Computed values

Q: What does PBEsol give for a neutral vacancy on the O sublattice (v_O) (3-fold site) in monoclinic manganese vanadium oxide Mn2V2O7 [C2/m] (33-atom cell)?
A: The maximum change in position of a host atom is 0.372 Å.

Q: What does PBEsol give for a neutral interstitial H atom (H_i) in calcite-type BGaO3 (40-atom cell)?
A: The maximum change in position of a host atom is 0.174 Å.

Q: What does PBE give for a neutral interstitial O atom (O_i) in rock-salt PbTe (32-atom cell)?
A: The maximum change in position of a host atom is 0.709 Å.

Q: What does PBE+D3(BJ) give for a neutral interstitial H atom (H_i) in trigonal NbS3SeW [P3m1] (24-atom cell)?
A: The maximum change in position of a host atom is 0.038 Å.

Task: estimate the PBEsol result for a neutral O interstitial in Rh [Fm-3m] (27-atom cell).
Answer: maximum change in position of a host atom 0.222 Å

Q: What does PBEsol give for a neutral H interstitial in InGa2AlO6 [R3] (40-atom cell)?
A: The maximum change in position of a host atom is 0.246 Å.

Task: estimate the PBEsol result for a neutral O interstitial in ZnO [P42/mnm] (under +3% of biaxial strain in the (001) plane, 32-atom cell).
Answer: maximum change in position of a host atom 0.786 Å

Task: estimate the PBEsol result for a neutral O vacancy (next to 1 Cu) in Cu2InAlO4 [P-3m1] (32-atom cell).
Answer: maximum change in position of a host atom 0.248 Å

Task: estimate the r²SCAN result for a neutral Ru interstitial in Zr4Ru2N [Fd-3m] (28-atom cell).
Answer: maximum change in position of a host atom 0.984 Å

Task: estimate the PBE+D3(BJ) result for a neutral native Ti interstitial (Ti_i) in hexagonal tantalum titanium selenide TaTiSe4 [P-6m2] (24-atom cell).
Answer: maximum change in position of a host atom 0.104 Å

Q: What does r²SCAN give for a neutral native Hf interstitial (Hf_i) in orthorhombic ordered Hf0.5Ti0.5O2 [Pmc21] (24-atom cell)?
A: The maximum change in position of a host atom is 0.837 Å.

Q: What does PBEsol give for a neutral interstitial Li atom (Li_i) in rock-salt AsY (32-atom cell)?
A: The maximum change in position of a host atom is 0.197 Å.

Q: What does r²SCAN give for a neutral native N interstitial (N_i) in trigonal ordered In0.5Al0.5N [P3m1] (36-atom cell)?
A: The maximum change in position of a host atom is 0.649 Å.

Task: estimate the PBEsol result for a neutral H interstitial in SiC [Amm2] (under +3% of biaxial strain in the (001) plane (on the ordered crystal's own axes), 32-atom cell).
Answer: maximum change in position of a host atom 0.620 Å

Task: estimate the PBE result for a neutral native C interstitial (C_i) in rhombohedral gallium carbide Ga4C3 [R-3m] (28-atom cell).
Answer: maximum change in position of a host atom 0.712 Å

Task: estimate the PBEsol result for a neutral interstitial Li atom (Li_i) in rhombohedral As2MgSi [R-3m] (52-atom cell).
Answer: maximum change in position of a host atom 0.312 Å

Task: estimate the PBEsol result for a neutral O interstitial in Zn3InAlO6 [R3m] (33-atom cell).
Answer: maximum change in position of a host atom 0.693 Å

Q: What does r²SCAN give for a neutral interstitial C atom (C_i) in orthorhombic NiCu2 intermetallic [Immm] (27-atom cell)?
A: The maximum change in position of a host atom is 0.125 Å.

Task: estimate the PBE+D3(BJ) result for a neutral native W interstitial (W_i) in trigonal Mo3S3Se5W [P3m1] (36-atom cell) (remark: doubtful: the cells may differ in a second way, such as a distortion that only some of them made, so their differences needn't come from the stated change).
Answer: maximum change in position of a host atom 1.509 Å

Q: What does r²SCAN give for a neutral native In interstitial (In_i) in wurtzite InN (36-atom cell)?
A: The maximum change in position of a host atom is 1.048 Å.

Task: estimate the PBE+D3(BJ) result for a neutral native Se interstitial (Se_i) in trigonal MoS2Se2W [P3m1] (24-atom cell).
Answer: maximum change in position of a host atom 1.764 Å

Q: What does PBE give for a neutral interstitial O atom (O_i) in trigonal As2Ga3P [P3m1] (under -0.75% of biaxial strain in the (0001) plane ({111} on the underlying cubic axes), 24-atom cell)?
A: The maximum change in position of a host atom is 0.474 Å.

Q: What does PBEsol give for a neutral native O interstitial (O_i) in rhombohedral hafnium zinc oxide HfZnO3 [R32] (40-atom cell)?
A: The maximum change in position of a host atom is 0.731 Å.

Q: What does PBEsol give for a neutral native Mg interstitial (Mg_i) in trigonal MgAl2 intermetallic [P-3m1] (24-atom cell)?
A: The maximum change in position of a host atom is 0.525 Å.